Calculations on YHfPt<sub>6</sub> [P4/mmm, #123] with r2SCAN meta-GGA yield a volumetric mass density of 17.93 g/cm³, an energy above the convex hull of competing phases of -4 meV per atom and a density of states at the Fermi energy of 0.41 per eV per atom.
Calculations on MoPd<sub>3</sub> [R-3m, #166] with r2SCAN meta-GGA yield a volumetric mass density of 11.51 g/cm³, an energy above the convex hull of competing phases of 54 meV per atom, a cohesion energy of 4.51 eV per atom and a density of states at the Fermi energy of 1.17 per eV per atom.
With r2SCAN meta-GGA, we obtain for Zr<sub>3</sub>N [P6<sub>3</sub>22, #182] a volumetric mass density of 6.52 g/cm³, an energy above the convex hull of competing phases of -3 meV per atom, a cohesion energy of 6.50 eV per atom and a density of states at the Fermi energy of 0.39 per eV per atom.
With r²SCAN+rVV10, we obtain for CdSnSe [Cmme, #67] a volumetric mass density of 6.70 g/cm³, an energy above the convex hull of competing phases of 267 meV per atom, a cohesion energy of 2.72 eV per atom and a density of states at the Fermi energy of 0.18 per eV per atom.
Calculations on calcium carbodiimide [R-3m, #166] with r2SCAN meta-GGA yield a volumetric mass density of 2.29 g/cm³ and an energy above the convex hull of competing phases of -457 meV per atom. When it is measured, the density is 2.29 g/cm³ (trigonal, 293 K).
With r²SCAN+U, we obtain for Fe7Si4O16 [P21/c] a volumetric mass density of 4.25 g/cm³ and an energy above the convex hull of competing phases of 19 meV per atom.
Calculations on Li<sub>2</sub>TcF<sub>6</sub> [P4<sub>2</sub>/mnm, #136] with r2SCAN meta-GGA yield a volumetric mass density of 3.81 g/cm³ and a cohesion energy of 4.47 eV per atom.
With r2SCAN meta-GGA, we obtain for inverse trirutile Cr<sub>2</sub>TeO<sub>6</sub> a volumetric mass density of 5.81 g/cm³, an energy above the convex hull of competing phases of -77 meV per atom and a cohesion energy of 4.81 eV per atom.
Calculations on ZnHPO<sub>4</sub>·H<sub>2</sub>O [P1, #1] with r²SCAN+rVV10 yield a volumetric mass density of 3.30 g/cm³, an energy above the convex hull of competing phases of 30 meV per atom and a cohesion energy of 4.34 eV per atom.
With r²SCAN+U, we obtain for Pb<sub>2</sub>Cu(PO<sub>4</sub>)<sub>2</sub> [C2/m, #12] a volumetric mass density of 5.79 g/cm³ and an energy above the convex hull of competing phases of 5 meV per atom.
Calculations on TlSn<sub>3</sub>Te<sub>4</sub> [Cmmm, #65] with r²SCAN+rVV10 yield a volumetric mass density of 6.97 g/cm³, an energy above the convex hull of competing phases of 14 meV per atom, a cohesion energy of 3.10 eV per atom and a density of states at the Fermi energy of 0.42 per eV per atom.
Calculations on Bi3NbO7 [P-1] with r²SCAN+rVV10 yield a volumetric mass density of 8.03 g/cm³, an energy above the convex hull of competing phases of 50 meV per atom and a cohesion energy of 4.98 eV per atom.
Calculations on WRu3 [P63/mmc] with r2SCAN meta-GGA yield a volumetric mass density of 14.39 g/cm³, an energy above the convex hull of competing phases of -3 meV per atom, a cohesion energy of 6.76 eV per atom and a density of states at the Fermi energy of 1.00 per eV per atom.
Calculations on Ge<sub>2</sub>Te<sub>3</sub> [R-3m, #166] with vdW-DF-cx yield a volumetric mass density of 6.60 g/cm³, an energy above the convex hull of competing phases of 37 meV per atom and a density of states at the Fermi energy of 0.55 per eV per atom.
With r²SCAN+rVV10, we obtain for cobalt triantimonide skutterudite a volumetric mass density of 7.68 g/cm³, an energy above the convex hull of competing phases of -67 meV per atom and a cohesion energy of 3.50 eV per atom. When CoSb3 (Im-3) is measured, the density is 7.64 g/cm³ (skutterudite).
Calculations on Ag<sub>3</sub>GeTe<sub>4</sub> [Pm-3m, #221] with r²SCAN+rVV10 yield a volumetric mass density of 7.67 g/cm³, an energy above the convex hull of competing phases of 36 meV per atom, a cohesion energy of 2.98 eV per atom and a density of states at the Fermi energy of 0.47 per eV per atom.